Computed values

interstitial B at the Σ11 symmetric tilt grain boundary (113)[1-10] in CoSi2 with the fluorite (CaF2) structure, 0.94 nm² per solute atom
functional: RPBE
remark: not checked against measurements; it's nearly two separate defects in one place
segregation energy from its most stable form, which pushes one Co off its site into an interstice, in bulk CoSi2 (negative if bound) (most stable site): -0.18 eV